First-principles data

rev-vdW-DF2 predicts that an ordered monolayer of the phosphonic acid C6H7O3P (R-PO(OH)2 → RPO3H* + ½ H2, R = phenyl) on clean Ta(110) single-crystal surface (molecular coverage 5.21 nm⁻², 2 per periodic cell) (remark: not checked against measurements; a proton has passed between the heads, so the equation gives their average form) has a grafting energy per molecule from the vapour onto the ungrafted surface (favourable when negative) of -3.02 eV and a monolayer formation energy per unit area from the uncoated surface and the gas (negative if favourable) of -15.8 eV/nm².

r²SCAN+rVV10 on rev-vdW-DF2 geometries gives an ordered monolayer of the phosphonic acid C6H7O3P (R-PO(OH)2 → RPO3* + H2, R = phenyl) on bare Co(0001) (3.81 molecules per nm², 2 per cell) (remark: not checked against measurements) a grafting energy per molecule from the vapour onto the ungrafted surface (favourable when negative) of -1.74 eV and a work function of the bare surface of 5.11 eV.

rev-vdW-DF2 gives an ordered monolayer of the carboxylic acid C11H5F17O2 (R-COOH → RCOO* + ½ H2, R = 1H,1H,2H,2H-perfluorodecyl) on clean Cu(111) single-crystal surface (molecular coverage 3.64 nm⁻², 2 per periodic cell) (remark: not checked against measurements) a grafting energy per molecule from the vapour onto the ungrafted surface (favourable when negative) of -1.23 eV, a monolayer formation energy per unit area from the uncoated surface and the gas (negative if favourable) of -4.5 eV/nm² and a work function of the bare surface of 5.05 eV.

rev-vdW-DF2 predicts that an ordered monolayer of the thiol C12H23F3S (R-SH → RS* + ½ H2, R = 12,12,12-trifluorododecyl) on clean Mo(110) single-crystal surface (molecular coverage 4.77 nm⁻², 1 per periodic cell) (remark: not checked against measurements) has a grafting energy per molecule from the vapour onto the ungrafted surface (favourable when negative) of -3.38 eV, a monolayer formation energy per unit area from the uncoated surface and the gas (negative if favourable) of -16.1 eV/nm² and a work function of the bare surface of 4.83 eV.

rev-vdW-DF2 predicts that an ordered monolayer of the silanetriol C8H20O3Si (O-H* + R-Si(OH)3 → O-Si(OH)2R* + H2O, R = octyl) on α-cristobalite SiO2(101) with 4.9 single silanols per nm² (2.45 molecules per nm², 1 per cell) (remark: not checked against measurements; the silanes aren't cross-linked) has a grafting energy per molecule from the vapour onto the ungrafted surface (favourable when negative) of -1.37 eV and a monolayer formation energy per unit area from the uncoated surface and the gas (negative if favourable) of -3.4 eV/nm².

BEEF-vdW on rev-vdW-DF2 geometries gives an ordered monolayer of the carboxylic acid C12H24O3 (R-COOH → RCOO* + H*, R = 11-hydroxyundecyl, H* on a surface anion) on unmodified WO₃(001) in the monoclinic phase (molecular coverage 1.84 nm⁻², 1 per periodic cell) (remark: not checked against measurements; protons moved, so the layer isn't quite the equation's product) a grafting energy per molecule from the vapour onto the ungrafted surface (favourable when negative) of -1.60 eV.

r²SCAN+rVV10 on rev-vdW-DF2 geometries gives an ordered monolayer of the carboxylic acid C7H6O2 (R-COOH → RCOO* + ½ H2, R = phenyl) on bare W(110) (4.04 molecules per nm², 2 per cell) (remark: not checked against measurements) a grafting energy per molecule from the vapour onto the ungrafted surface (favourable when negative) of -2.63 eV and a work function of the bare surface of 5.02 eV.

BEEF-vdW on rev-vdW-DF2 geometries predicts that an ordered monolayer of the phosphonic acid C11H25O3P (R-PO(OH)2 → RPO3H* + H*, R = undecyl, H* on a surface anion) on pristine anatase TiO₂(101) (molecular coverage 2.58 nm⁻², 1 per periodic cell) (remark: not checked against measurements) has a grafting energy per molecule from the vapour onto the ungrafted surface (favourable when negative) of -2.37 eV.

BEEF-vdW on rev-vdW-DF2 geometries predicts that an ordered monolayer of the phosphonic acid C8H19O3P (R-PO(OH)2 → RPO3H* + ½ H2, R = octyl) on clean Ru(0001) single-crystal surface (molecular coverage 3.17 nm⁻², 1 per periodic cell) (remark: not checked against measurements) has a grafting energy per molecule from the vapour onto the ungrafted surface (favourable when negative) of -2.03 eV and a work function of the bare surface of 5.23 eV.

rev-vdW-DF2 gives an ordered monolayer of the thiol C11H24S (R-SH → RS* + H*, R = undecyl, H* on a surface anion) on unmodified ZrO₂(1̄11) in the monoclinic phase (molecular coverage 2.25 nm⁻², 1 per periodic cell) (remark: not checked against measurements) a grafting energy per molecule from the vapour onto the ungrafted surface (favourable when negative) of -2.29 eV and a monolayer formation energy per unit area from the uncoated surface and the gas (negative if favourable) of -5.2 eV/nm².

BEEF-vdW on rev-vdW-DF2 geometries predicts that an ordered monolayer of the alkene C14H12 (Si-H* + R-CH=CH2 → Si-CH2CH2R*, R = biphenyl-4-yl) on Si(111) with every atop Si site capped by one H atom (molecular coverage 5.21 nm⁻², 2 per periodic cell) (remark: not checked against measurements) has a grafting energy per molecule from the vapour onto the ungrafted surface (favourable when negative) of -0.92 eV.

optB88-vdW on rev-vdW-DF2 geometries predicts that an ordered monolayer of the thiol C18H38S (R-SH → RS* + H*, R = octadecyl, H* on a surface anion) on pristine GaN(101̄0) (molecular coverage 4.06 nm⁻², 2 per periodic cell) (remark: not checked against measurements) has a grafting energy per molecule from the vapour onto the ungrafted surface (favourable when negative) of -4.89 eV.

BEEF-vdW on rev-vdW-DF2 geometries gives an ordered monolayer of the carboxylic acid C19H38O2 (R-COOH → RCOO* + H*, R = octadecyl, H* on a surface anion) on bare monoclinic HfO2(-111) (4.58 molecules per nm², 2 per cell) (remark: not checked against measurements) a grafting energy per molecule from the vapour onto the ungrafted surface (favourable when negative) of -2.51 eV.

r²SCAN+rVV10 on rev-vdW-DF2 geometries predicts that an ordered monolayer of the thiol C11H22S (R-SH → RS* + H*, R = undec-10-enyl, H* on a surface anion) on pristine Cu₂O(111) (molecular coverage 4.84 nm⁻², 3 per periodic cell) (remark: not checked against measurements; a non-stoichiometric surface may be more stable; the molecules pull a cation off the surface, and may etch it) has a grafting energy per molecule from the vapour onto the ungrafted surface (favourable when negative) of -2.57 eV.

optB88-vdW on rev-vdW-DF2 geometries gives an ordered monolayer of the phosphonic acid C11H23O3P (R-PO(OH)2 → RPO3H* + H*, R = undec-10-enyl, H* on a surface anion) on bare α-Al2O3(0001) (5.11 molecules per nm², 1 per cell) (remark: not checked against measurements; protons moved, so the layer isn't quite the equation's product; includes a rearrangement of the surface) a grafting energy per molecule from the vapour onto the ungrafted surface (favourable when negative) of -4.74 eV.

optB88-vdW on rev-vdW-DF2 geometries gives an ordered monolayer of the thiol C11H24S (R-SH → RS* + ½ H2, R = undecyl) on clean Pt(111) single-crystal surface (molecular coverage 4.28 nm⁻², 2 per periodic cell) (remark: not checked against measurements) a grafting energy per molecule from the vapour onto the ungrafted surface (favourable when negative) of -2.68 eV.

rev-vdW-DF2 gives an ordered monolayer of the thiol C8H18S (R-SH → RS* + H*, R = octyl, H* on a surface anion) on bare rutile SnO2(110) (molecular coverage 4.66 nm⁻², 2 per periodic cell) (remark: not checked against measurements; sensitive to the slab's thickness; the slab's gap closes, so charge may pass between its sides) a grafting energy per molecule from the vapour onto the ungrafted surface (favourable when negative) of -1.84 eV and a monolayer formation energy per unit area from the uncoated surface and the gas (negative if favourable) of -8.6 eV/nm².